{"compound": "single-layer MoS2", "system": "one impact of a neutral 75 eV Ar atom, impact along the surface normal, target point offset 0.1 Å from the center of the largest top-layer opening, initial lateral distances 1.73 and 1.87 Å to top S atoms, substrate temperature 0 K, depths referenced to the highest host atom, positive inward", "method": "r2SCAN molecular dynamics", "remark": "one trajectory, not a mean", "projectile kinetic energy at 22.6 fs [eV]": 49.68, "projectile kinetic energy at 31.3 fs [eV]": 43.00, "projectile kinetic energy at 40.5 fs [eV]": 40.27, "projectile kinetic energy at 53.7 fs [eV]": 49.73, "projectile kinetic energy at 62.1 fs [eV]": 50.02}
{"compound": "pristine W(100)", "system": "one impact of a neutral 25 eV He atom, normal incidence, impact parameters 1.36 Å to top-layer W and 1.23 Å to W at depth 1.5 Å, slab at 0 K, depth measured from the topmost host atom, positive inward", "method": "r2SCAN molecular dynamics", "remark": "one trajectory, not a mean", "projectile kinetic energy at 67.2 fs [eV]": 21.70}
{"compound": "pristine Pt(111)", "system": "one impact of a neutral 6.8 eV Xe atom, 30° off-normal incidence, aimed along a line 1.34 Å from one top-layer Pt atom and 1.09 Å from another, substrate temperature 0 K, depths relative to the highest substrate atom, negative above it", "method": "r2SCAN molecular dynamics", "remark": "one trajectory, not a mean", "projectile kinetic energy at 122.4 fs [eV]": 2.87, "projectile kinetic energy at 152.4 fs [eV]": 3.19, "projectile kinetic energy at 210.3 fs [eV]": 3.56, "projectile kinetic energy at 267.3 fs [eV]": 3.51, "projectile kinetic energy at 296 fs [eV]": 3.49, "projectile kinetic energy at 353.5 fs [eV]": 3.45}
{"compound": "p(2×2) asymmetric-dimer model of clean Si(100)", "system": "one impact of a neutral 50 eV Ar atom, incident at 55° from the normal, on a line that passes 0.80 Å from Si at the top and 1.31 Å from Si 1.4 Å below the top, slab at 0 K, depths below the host's highest atom, negative above it", "method": "r2SCAN molecular dynamics", "remark": "one trajectory, not a mean", "projectile kinetic energy at 23.5 fs [eV]": 24.01, "projectile kinetic energy at 30.1 fs [eV]": 23.30, "projectile kinetic energy at 49 fs [eV]": 21.39, "projectile kinetic energy at 68.2 fs [eV]": 21.87, "projectile kinetic energy at 93.7 fs [eV]": 21.22, "projectile kinetic energy at 112.8 fs [eV]": 21.93}
{"compound": "graphite cut parallel to the (0001) plane", "system": "one impact of a neutral 14 eV Ar atom, 45° off-normal incidence, aimed along a line 2.00 Å from one top-layer C atom and 1.01 Å from another, substrate temperature 0 K, depths relative to the highest substrate atom, negative above it", "method": "r2SCAN molecular dynamics", "remark": "one trajectory, not a mean", "projectile kinetic energy at 1.3 fs [eV]": 14.03, "projectile kinetic energy at 9.2 fs [eV]": 13.95, "projectile kinetic energy at 17.2 fs [eV]": 13.51, "projectile kinetic energy at 25.3 fs [eV]": 12.02, "projectile kinetic energy at 34.4 fs [eV]": 8.39, "projectile kinetic energy at 38.6 fs [eV]": 6.80}